Simulation summary

Compound	System	Functional	Remark	Result
CO2 on amorphous InGaZnO4 with 6.9 OH/nm²	adsorbed as the whole molecule, 0.86 per square nanometre	ωB97M-V//r²SCAN+rVV10	not checked against measurements; one small patch, and a learned potential made the glass; the surface is metastable, as it has a lower form; at best metastable, as a reacted form is lower in r2SCAN+rVV10; a bond of the surface opens	binding energy to the surface (negative if bound) -0.92 eV
hexafluorobutadiene adsorbed on a free monolayer of MoS2	adsorbed as the whole molecule, 0.72 per square nanometre	rev-vdW-DF2//r²SCAN+rVV10	not checked against measurements	binding energy to the surface (negative if bound) -0.37 eV
SiH4 adsorbed on hydroxylated monoclinic ZrO2(-111), with 4.5 bridging OH per nm²	coverage 0.75 per nm², intact	RPBE-D3//r²SCAN+rVV10	not checked against measurements; a bond of the surface opens	binding energy to the surface (negative if bound) -0.41 eV
Zn(C2H5)2 adsorbed on Mo(110) precovered with 3.6 C2H5 per nm²	1.12 nm² cell	r²SCAN+rVV10//rev-vdW-DF2	the same calculation in rev-vdW-DF2 missed its lab check on clean surfaces; the layer rearranges into a higher form than its reference, and a lower one may exist; an adsorbed state may be short-lived	ΔE_ads (negative for stable adsorption) -1.56 eV
AlCl adsorbed on Ir(111)	-	RPBE//rev-vdW-DF2	the same calculation in rev-vdW-DF2 missed its lab check	ΔE_ads (negative for stable adsorption) -3.11 eV; formation energy relative to Al(s), HCl(g) and H2(g) -2.77 eV
Si-terminated TiSi(210) (lattice constants b < c < a) with adsorbed SiBr4	-	RPBE//rev-vdW-DF2	the same calculation in rev-vdW-DF2 missed its lab check	ΔE_ads (negative for stable adsorption) 0.19 eV; formation energy E_f with respect to gaseous HBr, SiH4 and H2 -2.45 eV
Ta(NtBu)(NEt2)3 adsorbed on hydroxylated α-Al2O3(0001), with 15.3 bridging OH per nm²	adsorbed as the whole molecule, 0.73 per square nanometre	r²SCAN+rVV10	not checked against measurements	binding energy to the surface (negative if bound) -1.25 eV
ZrI3 adsorbed on Si-terminated ZrSi2(021) (axes c < a < b)	-	RPBE//rev-vdW-DF2	the same calculation in rev-vdW-DF2 missed its lab check	ΔE_ads (negative for stable adsorption) -2.30 eV; formation energy relative to Zr(s), HI(g) and H2(g) -4.92 eV
CF3COOH-adsorbed hydroxylated m-HfO2 (-111) surface, 2.3 bridging and 2.3 terminal OH groups/nm²	adsorbed as the whole molecule, 0.76 per square nanometre	rev-vdW-DF2//r²SCAN+rVV10	not checked against measurements; at best metastable, as a reacted form is lower in r2SCAN+rVV10; a bond of the surface opens	binding energy to the surface (negative if bound) -1.49 eV
SiH2I2 adsorbed on α-cristobalite SiO2(101) with 2.4 OSiMe3 and 2.4 OH per nm²	coverage 0.61 per nm², intact	r²SCAN+rVV10	not checked against measurements; one of several forms of this termination	binding energy to the surface (negative if bound) -0.46 eV
atomic Br adsorbed on bare anatase TiO2(101)	θ = 0.86 nm⁻²	ωB97M-V//r²SCAN+rVV10	not checked against measurements	binding energy to the surface (negative if bound) -0.30 eV; adsorption energy referenced to half a gas-phase Br2 molecule 0.72 eV
SiCl2 on the Co/Si-terminated (110) surface of CoSi2	-	rev-vdW-DF2	this method missed its lab check	ΔE_ads (negative for stable adsorption) -2.17 eV; formation energy E_f with respect to gaseous HCl, SiH4 and H2 -2.37 eV
Ru(PhEt)(chd) adsorbed on Ru(0001) precovered with 1.3 PhEt per nm²	1.59 nm² cell, PhEt: ethylbenzene, chd: 1,3-cyclohexadiene	optB88-vdW//rev-vdW-DF2	the same calculation in rev-vdW-DF2 missed its lab check on clean surfaces	ΔE_ads (negative for stable adsorption) -1.38 eV; weakening of adsorption relative to the clean surface (positive if weaker) 0.46 eV
trisilylamine adsorbed on Si(111), with one CH3 on each top Si atom	adsorbed as the whole molecule, 0.87 per square nanometre	ωB97M-V//r²SCAN+rVV10	not checked against measurements	binding energy to the surface (negative if bound) -0.46 eV
SiMe3Cl adsorbed on bare NiSi(010), in the setting Pnma, whose b is the shortest axis	adsorbed as the whole molecule, 0.89 per square nanometre	r²SCAN+rVV10	not checked against measurements; the thin slab distorts; the surface is metastable, as it has a lower form; at best metastable, as a reacted form is lower in r2SCAN+rVV10	binding energy to the surface (negative if bound) -0.70 eV
HfI4 adsorbed on the hydrogen-terminated Si0.5Ge0.5(100) surface with a (2×1) dimer reconstruction and a single H on each dimer atom	adsorbed as the whole molecule, 0.82 per square nanometre	ωB97M-V//r²SCAN+rVV10	not checked against measurements; one random arrangement of the alloy	binding energy to the surface (negative if bound) -0.70 eV